Simulation summary

r²SCAN+rVV10 gives Ce2Se5U (Pnma) an energy above the hull (EAH) of 0.0 meV atom⁻¹, a cohesion energy of 5.53 eV atom⁻¹ and a crystallographic density D_x of 7.33 g/cc. r²SCAN+SOC gives BaRbSe4V (P21/m) a spin splitting of the valence band of 0.00 meV, an α (VB spin splitting) of 0.00 eV Å, a spin-orbit-induced spin splitting in the conduction band of 0.00 meV and a k-linear conduction-band spin-splitting coefficient of 0.00 eV Å. r2SCAN meta-GGA gives Cl4K2O2Os (I4/mmm) a band gap pressure coefficient of -66.2 meV/GPa, a computed dE_g/d ln V of 0.96 eV, a computed dE_g^dir/d ln V of 0.96 eV and a bulk modulus of 14.5 GPa. r2SCAN meta-GGA predicts that AsCoHf (F-43m) has an energy above the hull (EAH) of 0.0 meV atom⁻¹, a cohesion energy of 5.47 eV atom⁻¹, a crystallographic density D_x of 10.81 g/cc and a spin-orbit-corrected formation energy per atom of -0.817 eV atom⁻¹. r²SCAN+SOC gives C18H10F8 (P-1) a spin splitting of the valence band of 0.00 meV, an α (VB spin splitting) of 0.00 eV Å, a spin-orbit-induced spin splitting in the conduction band of 0.00 meV and a k-linear conduction-band spin-splitting coefficient of 0.00 eV Å. r2SCAN meta-GGA gives Zr3TiN4 (R-3m) (remark: metallic, and in good metals electrons carry most of the heat) an electron thermal conductivity k_e at 300 K (WF law) of 34 W/(m·K), a B/G ratio of 1.62, a speed of sound (longitudinal) of 8.41 km s⁻¹, a S-wave velocity V_S of 4.89 km s⁻¹, a mean sound velocity v_m of 5.43 km s⁻¹, a Debye temp. of 717 K and a minimum lattice thermal conductivity κ_min of 2.0 W/(m·K). r2SCAN meta-GGA predicts that AsCaGaIr2 (P4/nmm) has a V_zz at the Ca nucleus of 1.16 ×10²¹ V/m², a calcium electric field gradient (EFG) asymmetry parameter of 0.00, an absolute value of the nuclear quadrupole coupling constant of calcium of 1.14 MHz, a highest ν_NQR(Ca) of 0.245 MHz, a V_zz at the Ga nucleus of -3.14 ×10²¹ V/m² and a gallium electric field gradient (EFG) asymmetry parameter of 0.00. r²SCAN+rVV10 predicts that Ba2FeSbSe5 (Pnma) has a m_e*[010] of 2.2 mₑ, an electron effective mass m_e* along the c direction of 8.9 mₑ and a m_e* along a of 49 mₑ. r2SCAN meta-GGA gives BMg2Rh2Sr (P4/mmm) a V_zz at the Sr nucleus of -4.13 ×10²¹ V/m², a strontium electric field gradient (EFG) asymmetry parameter of 0.00, an absolute value of the nuclear quadrupole coupling constant of strontium of 30.5 MHz, a highest ν_NQR(Sr) of 5.08 MHz, a V_zz at the Mg nucleus of -1.58 ×10²¹ V/m² and a magnesium electric field gradient (EFG) asymmetry parameter of 0.00. r²SCAN+rVV10 gives CoPdSb6 (C2/m) an absolute value of the nuclear quadrupole coupling constant of palladium of 29.1 MHz and a highest ν_NQR(Pd) of 8.20 MHz. r2SCAN meta-GGA predicts that GdIrSi (Pnma) has a compression modulus of 141 GPa. r2SCAN meta-GGA gives Tm3SbO7 (Cmcm) a mean atomic volume of 12.6 Å3/atom. r2SCAN meta-GGA gives Ba2GeSi3 (Fmmm) an Im ε_inter at ħω = 3 eV of 7.7 and an Im ε_inter at ħω = 5 eV of 7.3. r²SCAN+rVV10 predicts that S4Se2Ti3 (P3m1) has an absorption cross section per unit volume of a small sphere in water from 400 to 700 nm of 16 μm²/μm³ and an absorption cross section per unit volume of a small sphere in water from 700 to 1350 nm of 3.4 μm²/μm³. r2SCAN meta-GGA predicts that Cu2MnRb2S4 (P42/mcm) has a ΔH_f of -0.90 eV atom⁻¹. r2SCAN meta-GGA gives Ni2ScSi4Y (Amm2) a compression modulus of 135 GPa. r2SCAN meta-GGA predicts that Ag8Ba3Mg3 (Immm) has a N(E_F) of 0.47 per eV per atom. r2SCAN meta-GGA gives As2BaFeNi (I-4m2) an absolute value of the nuclear quadrupole coupling constant of arsenic of 24.0 MHz and a highest ν_NQR(As) of 12.1 MHz. r2SCAN meta-GGA predicts that BaRh2Sn (R-3m) has a ΔH_f of -0.49 eV atom⁻¹. r²SCAN+rVV10 gives Hf2SeTe3 (P-3m1) a real part of the dielectric function at 633 nm of 4.1 and an imaginary dielectric function ε_2(633 nm) of 13. r²SCAN shifted to the HSE06 gap gives BaLaCuCmO5 (Cmmm) a refractive index n along [100] at λ = 589 nm of 2.17, an index of refraction for b-polarized light (589 nm) of 2.11 and a n (E ∥ c, λ = 589 nm) of 2.17. r²SCAN+rVV10 predicts that La2MgN2I2 (I4/mmm) has a V_zz at the La nucleus of 8.33 ×10²¹ V/m², a lanthanum electric field gradient (EFG) asymmetry parameter of 0.00, an absolute value of the nuclear quadrupole coupling constant of lanthanum of 41.5 MHz, a highest ν_NQR(La) of 8.89 MHz, a V_zz at the Mg nucleus of 5.86 ×10²¹ V/m² and a magnesium electric field gradient (EFG) asymmetry parameter of 0.00. r2SCAN meta-GGA predicts that WNi2Cu (P4/mmm) has a mean atomic volume of 12.0 Å3/atom. r2SCAN meta-GGA gives FePd2Pt (P4/mmm) a bare plasma frequency ω_pl of 5.66 eV, a Fermi-surface rms average of v_F of 5.30 ×10⁵ m/s, a bulk resistivity × electron mean free path of 10.5 ×10⁻¹⁶ Ω m², an ω_p,min of 5.54 eV, a largest intraband plasma frequency of 5.90 eV and an electrical resistivity times electron mean free path (ρ·λ) for transport along the best axis of 10.1 ×10⁻¹⁶ Ω m².